Calculated properties

crystal & case & theory & remark & reaction threshold energy from thermochemistry at 0 K [eV] \\
\hline
the gas-phase dissociative ionization e⁻ + MoO2MeCl → MoO2Me + Cl⁺ + 2 e⁻ & - & ωB97M-V//ωB97X-D3(BJ) & not checked against measurements & 17.44 \\
dissociative ionization of gaseous GeCl$_{2}$(OH$_{2}$) to GeCl$_{2}$⁺ + H$_{2}$O + 2e⁻ by electron impact & - & PBE0-D3(BJ)//ωB97X-D3(BJ) & not checked against measurements & 10.57 \\
dissociative ionization of gaseous Ge(SH)$_{4}$ to Ge(SH)$_{3}$⁺ + SH + 2e⁻ by electron impact & - & ωB97M-V//ωB97X-D3(BJ) & not checked against measurements & 10.06 \\
gas-phase dipolar dissociation Ta(SH)$_{3}$ + e⁻ → Ta(SH)$_{2}$⁺ (rearranged) + SH⁻ + e⁻ & - & ωB97M-V//ωB97X-D3(BJ) & not checked against measurements; a ground state's spin is unsure; the neutral has a lower form & 7.96 \\
ion-pair production in the gas phase (e + Hf(NH$_{2}$)$_{3}$ → Hf(NH$_{2}$)$_{2}$⁺ + NH$_{2}$⁻ + e) & - & ωB97M-V//ωB97X-D3(BJ) & not checked against measurements & 9.94 \\
gas-phase ion-pair formation e⁻ + YH(OMe)2 → YH(OMe)⁺ + OCH3⁻ + e⁻ & - & r²SCAN-D4//ωB97X-D3(BJ) & not checked against measurements & 9.01 \\
the gas-phase dissociative ionization e⁻ + Y(tBu)Cl2 → YCl2 + tBu⁺ + 2 e⁻ & - & ωB97M-V//ωB97X-D3(BJ) & not checked against measurements & 9.16 \\
dissociative ionization of gaseous Re(OH)$_{3}$ to Re(OH)$_{2}$⁺ + OH + 2e⁻ by electron impact & - & CCSD(T)//ωB97X-D3(BJ) & not checked against measurements; includes a large, rough spin-orbit shift; a ground state's spin is unsure & 11.64 \\
gas-phase dissociative ionization e⁻ + SnMe2Br → SnMe2 + Br⁺ + 2 e⁻ & - & CCSD(T)//ωB97X-D3(BJ) & not checked against measurements & 14.06 \\
process e⁻ + Ir(OAc)$_{3}$ → Ir(OAc)$_{2}$ + OAc⁻ (dissociative attachment, gas phase) & - & ωB97M-V//ωB97X-D3(BJ) & not checked against measurements & 0.22 \\
the gas-phase dissociative electron attachment e⁻ + B2Br4 → BBr2⁻ + BBr2 & parent molecule: diboron tetrabromide & B2GP-PLYP-D3(BJ)//ωB97X-D3(BJ) & not checked against measurements & 2.81 \\
the gas-phase dissociative electron attachment e⁻ + InF2Br → InF2 + Br⁻ & - & B2GP-PLYP-D3(BJ)//ωB97X-D3(BJ) & not checked against measurements & -0.13 \\
the gas-phase dissociative ionization e⁻ + TiF2(OH)2 → TiF(OH)2 + F⁺ + 2 e⁻ & - & PBE0-D3(BJ)//ωB97X-D3(BJ) & not checked against measurements & 23.07 \\
electron-attachment-induced OH loss from gas-phase YO(OH) giving YO⁻ & - & CCSD(T)//ωB97X-D3(BJ) & not checked against measurements & 3.18 \\
electron-induced dipolar dissociation of gaseous SrCl$_{2}$ into Cl⁻ and SrCl⁺ & - & ωB97M-V//ωB97X-D3(BJ) & not checked against measurements & 6.87 \\
electron-induced dipolar dissociation of gaseous RuCl(CO)$_{3}$ into Cl⁻ and Ru(CO)$_{3}$⁺ & - & CCSD(T)//ωB97X-D3(BJ) & not checked against measurements & 7.44 \\
gas-phase dissociative electron attachment e⁻ + SiPhCl3 → SiCl3⁻ + Ph & - & ωB97M-V//ωB97X-D3(BJ) & not checked against measurements & 1.42 \\
gas-phase dissociative electron attachment e⁻ + AlEtCl → AlEt + Cl⁻ & - & B2GP-PLYP-D3(BJ)//ωB97X-D3(BJ) & not checked against measurements & 0.16 \\
the gas-phase dissociative ionization e⁻ + NsBu2 → CH3CH2CH(CH3)N⁺ (rearranged) + CH3CHCH2CH3 + 2 e⁻ & parent molecule: di-sec-butylaminyl radical & PBE0-D3(BJ)//ωB97X-D3(BJ) & not checked against measurements & 9.18 \\
gas-phase electron-impact dissociative ionization ScCl$_{3}$(AsH$_{3}$) + e⁻ → AsH$_{3}$⁺ + ScCl$_{3}$ + 2e⁻ & - & PBE0-D3(BJ)//ωB97X-D3(BJ) & not checked against measurements & 10.52 \\
the gas-phase dissociative ionization e⁻ + SiF2I → SiF2 + I⁺ + 2 e⁻ & - & ωB97M-V//ωB97X-D3(BJ) & not checked against measurements & 11.24 \\
electron-induced dipolar dissociation of gaseous CF$_{3}$Br into F⁻ and CF$_{2}$Br⁺ & - & r²SCAN-D4//ωB97X-D3(BJ) & not checked against measurements & 10.20 \\
appearance of Br⁺ from gaseous LaBr$_{2}$(NH$_{2}$) under electron impact (co-products: LaBr(NH$_{2}$) + 2 e⁻) & - & ωB97M-V//ωB97X-D3(BJ) & not checked against measurements & 16.49 \\
the gas-phase dissociative ionization e⁻ + Te(NMe2) → Te + NMe2⁺ + 2 e⁻ & - & PBE0-D3(BJ)//ωB97X-D3(BJ) & not checked against measurements; a ground state's spin is unsure; the ion is taken intact, though it has a lower isomer & 10.57 \\